CaMoPt intermetallic (space group F-43m, no. 216) / DFT (PBE) / D_calc: 8.31 g cm⁻³ / E_hull (compound itself excluded from the hull): 971 meV/atom / cohesive energy (E_coh): 4.20 eV atom⁻¹ / DOS at the Fermi level: 1.04 per eV per atom
Li2ReO3 (lithium rhenium oxide) (space group R-3c, no. 167) / DFT (r2SCAN) / D_calc: 7.83 g cm⁻³ / E_hull (compound itself excluded from the hull): 116 meV/atom / cohesive energy (E_coh): 5.05 eV atom⁻¹
La2N3OTa (space group I4mm, no. 107) / DFT (PBEsol) / D_calc: 8.38 g cm⁻³
Pb3(CN2)S2 (space group C2/m) / r2SCAN+rVV10 / D_calc: 6.98 g cm⁻³ / E_hull (compound itself excluded from the hull): 57 meV/atom / cohesive energy (E_coh): 4.39 eV atom⁻¹